Simulation summary

bare W(110), reaction [C4H9S]* + Mo(PhEt)2 → [C4H9S]Mo(PhEt)* + PhEt (Mo(PhEt)2 = bis(ethylbenzene)molybdenum) at a full inhibitor layer of butanethiol (bound by BuSH → C4H9S* + ½ H2; 6.1 per nm²), less one molecule per cell,, 1.48 nm² cell by rev-vdW-DF2//r2SCAN+rVV10 (remark: not checked against measurements; from a constrained structure, not a true saddle; the reference layer relaxed to a lower form) -> E_TS − E_IS, with the adsorbed state as initial state (IS) 5.67 eV
clean TiN(100) surface, reaction MoCl5 → MoCl4* + Cl* at a full inhibitor layer of octylphosphonic acid (bound by OctPO3H2 → PC8H18O3* + ½ H2; 5.0 per nm²), less one molecule per cell,, A = 1.78 nm² per cell by r2SCAN+rVV10 (remark: not checked against measurements; an unconfirmed saddle; the adsorbed precursor is ionized, so this holds only at about one per cell) -> E_TS − E_IS, with the adsorbed state as initial state (IS) 0.31 eV
Cu(111) (clean surface), reaction C12H28NSi* + H2O → SiMe2(nOct)(NMe2) + OH* at a full inhibitor layer of (dimethylamino)dimethyl(octyl)silane (bound by SiMe2(nOct)(NMe2) → SiC12H28N* + ½ H2; 1.3 per nm²), A = 1.48 nm² per cell by rev-vdW-DF2//r2SCAN+rVV10 (remark: r2SCAN+rVV10 missed its lab check on layers' densities and losses; crowded by its periodic images) -> E_TS − E_IS, with the adsorbed state as initial state (IS) 0.99 eV, ΔE‡ relative to the separated reactants 0.70 eV
a-Ta₂O₅ (4.7 OH/nm²) bearing O-Ru(EtCp)* formed by O-H* + Ru(EtCp)(dmpd) → O-Ru(EtCp)* + Hdmpd, reaction Ru(EtCp)* + H2 → RuH* + EtCpH, A = 1.27 nm² per cell by ωB97M-V//r2SCAN+rVV10 (remark: not checked against measurements; a bond of the adsorbed molecule is much longer than in the gas; from a constrained structure, not a true saddle; one patch of a glass that a learned potential made; the precursor's own reaction is doubtful; the slab has a lower form) -> E_TS − E_IS, with the adsorbed state as initial state (IS) 0.90 eV
(0001)-oriented wurtzite ZnO with a hydroxyl-terminated surface carrying 5.6 bridged OH groups/nm², reaction O-H* + Ru(dmbd)(CO)3 → O-Ru(CO)3(dmbd·H)* (Ru(dmbd)(CO)3 = tricarbonyl(2,3-dimethylbutadiene)ruthenium), A = 1.08 nm² per cell by rev-vdW-DF2//r2SCAN+rVV10 (remark: r2SCAN+rVV10 missed its lab check on barriers; a lower path may exist; a lower, reacted state exists; the polar slab has an unscreened field) -> E_TS − E_IS, with the adsorbed state as initial state (IS) 1.68 eV
Ru(0001) (clean surface), reaction Hf(NEtMe)4 → Hf(NEtMe)3* + NEtMe* (Hf(NEtMe)4 = tetrakis(ethylmethylamido)hafnium) at a full inhibitor layer of pyridine (bound by pyridine → pyridine*; 2.5 per nm²), A = 1.57 nm² per cell by optB88-vdW//r2SCAN+rVV10 (remark: not checked against measurements; an unconfirmed saddle; the inhibitors move aside, over an unknown barrier) -> E_TS − E_IS, with the adsorbed state as initial state (IS) 1.23 eV
amorphous HfO₂ with 6.7 OH per nm² after the reaction O-H* + CoCp2 → O-Co(C₅H₅)* + CpH, reaction Co(C5H5)* + H2 → CoH(C5H5)* + H* (with that H on an atom that held the fragment), A = 1.19 nm² per cell by ωB97M-V//r2SCAN+rVV10 (remark: not checked against measurements; one patch of a glass that a learned potential made; the precursor's own reaction is doubtful; the reference surface relaxed to a lower form) -> E_TS − E_IS, with the adsorbed state as initial state (IS) 0.95 eV, ΔE‡ relative to the separated reactants 0.86 eV, ΔE_rxn (separated reactants → adsorbed products, surface annealed) 0.31 eV
bare Rh(111), reaction Ru(EtCp)2 → C14H17Ru* + H* (by C-H scission; Ru(EtCp)2 = bis(ethylcyclopentadienyl)ruthenium) at a full inhibitor layer of (dimethylamino)trimethylsilane (bound by SiMe3(NMe2) → SiC5H14N* + ½ H2; 2.0 per nm²), less one molecule per cell,, 0.99 nm² cell by r2SCAN+rVV10 (remark: not checked against measurements; crowded by its periodic images; r2SCAN+rVV10's magnetism here may be an artefact) -> E_TS − E_IS, with the adsorbed state as initial state (IS) 0.68 eV
Co(0001) (clean surface), reaction RuCp2 → Ru(C5H5)* + C5H5* (RuCp2 = bis(cyclopentadienyl)ruthenium), A = 0.84 nm² per cell by RPBE//r2SCAN+rVV10 (remark: r2SCAN+rVV10 missed its lab check on barriers; a higher saddle may lie on the way; crowded by its periodic images; the adsorbed molecule has a nearly broken bond) -> E_TS − E_IS, with the adsorbed state as initial state (IS) 0.75 eV
methylated amorphous SiO₂ with 2.8 Si-CH₃/nm² and 1.4 OH/nm² (model of SiOCH), reaction O-H* + Co(iPr-amd)2 → O-Co(iPr-amd)* + HiPr-amd (Co(iPr-amd)2 = bis(N,N'-diisopropylacetamidinato)cobalt), A = 1.45 nm² per cell by r2SCAN+rVV10 (remark: this method missed its lab check on barriers; one patch of a glass that a learned potential made; the slab may have a lower form) -> E_TS − E_IS, with the adsorbed state as initial state (IS) 0.20 eV, ΔE‡ relative to the separated reactants -0.90 eV
bare TiSi₂(001) in the C54 phase, reaction Ru(C6H6)(chd) → Ru(C6H6)* + chd* (Ru(C6H6)(chd) = (benzene)(1,3-cyclohexadiene)ruthenium), A = 1.57 nm² per cell by optB88-vdW//r2SCAN+rVV10 (remark: r2SCAN+rVV10 missed its lab check on barriers; from a constrained structure, not a true saddle; the adsorbed molecule has a nearly broken bond; the slab has a lower form) -> E_TS − E_IS, with the adsorbed state as initial state (IS) 0.72 eV
bare cubic TaN(100), distorted, reaction BuSH → SH* + C4H9* (BuSH = butanethiol), A = 1.54 nm² per cell by optB88-vdW//r2SCAN+rVV10 (remark: r2SCAN+rVV10 missed its lab check on barriers; a structure isn't fully relaxed; its electronic state is in doubt; the ideal slab's distortion is peculiar to this cell) -> E_TS − E_IS, with the adsorbed state as initial state (IS) 0.83 eV, ΔE‡ relative to the separated reactants -0.49 eV